DFT results

Crystal & Space group & Case & expt. & Method & Remark & Result \\
\hline
CdHg$_{2}$Se$_{3}$(010) surface & Cc, #9 & film thickness 19.5 Å & - & mBEEF & - & calculated bandgap energy 0.51 eV \\
Fe$_{4}$MoV$_{5}$ & P4/mmm, #123 & - & - & vdW-DF2 & doubtful: it includes the strain energy of another functional's geometry & ΔE$_{f}$ -0.11 eV per atom \\
In3Ga3N4As2 & Cm & - & - & vdW-DF2 & - & average DOS within approximately ±0.4 eV of the Fermi level 0.087 states/eV per atom \\
GaInSeTi$_{6}$ & F$\bar{4}$3m, #216 & - & - & revPBE0 & - & calculated bandgap energy 0.26 eV \\
AcSCl & F-43m & - & - & HSE06 hybrid DFT & - & calculated largest spacing between adjacent energy levels near the Fermi level 4.774 eV; calculated gap between the highest occupied and lowest unoccupied levels 4.774 eV \\
AuCsSeTe$_{2}$ & C2/c, #15 & Va$_\text{Cs}^{0}$ center, cell size N$_{atoms}$ = 40 & - & r2SCAN meta-GGA & - & average displacement of first-nearest-neighbor atoms away from the defect site -0.087 angstrom; maximum change in position of a host atom 0.904 angstrom \\
F$_{5}$LaZn & C2/c, #15 & Cu$_\text{i}^{0}$ center, cell size N$_{atoms}$ = 28 & - & r²SCAN+D3(BJ) & - & net spin magnetic moment per cell 1 Bohr magnetons; highest spin moment of any atom 0.274 Bohr magnetons \\
GaMgPt$_{6}$ & P4/mmm, #123 & Zn$_\text{Pt}$ center (next to 4 Mg and 8 Pt), on 1 of 24 sublattice sites & - & DFT-LDA & - & average DOS within approximately ±0.4 eV of the Fermi level 0.641 states/eV per atom \\
CaPtSi & P2$_{1}$3, #198 & Sn$_\text{Si}$ center, on 1 of 16 sublattice sites & - & DFT (PBEsol) & - & average DOS within approximately ±0.4 eV of the Fermi level 0.327 states/eV per atom \\
As$_{2}$At$_{3}$PSr$_{6}$ & C2/m, #12 & - & - & PET-MAD-S 1.6 (machine-learned potential) & - & arithmetic mean of the Voigt and Reuss shear moduli 13.42 GPa; Hill Young's modulus E$_{H}$ 34.27 GPa; maximum zone-centre phonon frequency ω$_{max}$ of the modelled cell 220.7 cm-1; mixing energy relative to Sr$_{2}$PAt and Sr$_{2}$AsAt in the R$\bar{3}$m structure 0.464 meV/atom; isotropic Poisson ratio (VRH) 0.277; isotropic aggregate V$_{P}$ 2.975 km s⁻¹ \\
GeS$_{2}$ & I$\bar{4}$2d, #122 & - & GeS2 (amorphous, glass): optical gap = 3.2 eV (approximate) & r²SCANh & - & calculated largest spacing between adjacent energy levels near the Fermi level 3.728 eV; calculated gap between the highest occupied and lowest unoccupied levels 3.728 eV \\
In$_{2}$Zn$_{4}$Zr$_{3}$(001) surface & C2/m, #12 & film thickness 14.7 Å & - & r²SCAN+D3(BJ)-ATM & - & average DOS within approximately ±0.2 eV of the Fermi level 0.420 states/eV per atom \\